Calculated properties

## rhombohedral Al3PtPd3Si in R3
DFT-PBEsol results
electrical resistivity at 300 K: 18.3 μΩ-cm

## rhombohedral Hg4Ba3Te in R-3m
DFT-PBEsol results
electrical resistivity at 300 K: 107.4 μΩ-cm

## hexagonal PtLaSb in P63mc
DFT-r2SCAN results
electrical resistivity at 300 K: 72.0 μΩ-cm

## hexagonal ThB2 in P6/mmm
DFT-PBEsol results
electrical resistivity at 300 K: 11.8 μΩ-cm

## RbCu4PoS2 in P4/mmm
DFT-PBEsol results
electrical resistivity at 300 K: 43.4 μΩ-cm

## tetragonal Ir2LaGe2 in I4/mmm
DFT-r2SCAN results
electrical resistivity at 300 K: 18.1 μΩ-cm

## tetragonal NiMgAs in P4/nmm
DFT-r2SCAN results
electrical resistivity at 300 K: 33.9 μΩ-cm

## La2AlSi in Amm2
DFT-PBEsol results
electrical resistivity at 300 K: 74.3 μΩ-cm

## MgZr2N3 in I4/mmm
DFT-PBEsol results
electrical resistivity at 300 K: 18.0 μΩ-cm

## HfSiSe in P4/nmm
DFT-r2SCAN results
electrical resistivity at 300 K: 14.7 μΩ-cm

## Nb5Mo2Re in P4/mmm
DFT-PBEsol results
electrical resistivity at 300 K: 7.4 μΩ-cm

## tetragonal Ni2MgP2 in I4/mmm
DFT-r2SCAN results
electrical resistivity at 300 K: 16.7 μΩ-cm

## CaNiBN in P4/nmm
DFT-r2SCAN results
electrical resistivity at 300 K: 47.8 μΩ-cm

## tetragonal Rh2CaGe2 in I4/mmm
DFT-PBEsol results
electrical resistivity at 300 K: 13.3 μΩ-cm

## ThGeS in I4/mmm
DFT-PBEsol results
electrical resistivity at 300 K: 19.8 μΩ-cm

## 1T-NiTe2 in P-3m1
DFT-r2SCAN results
electrical resistivity at 300 K: 26.1 μΩ-cm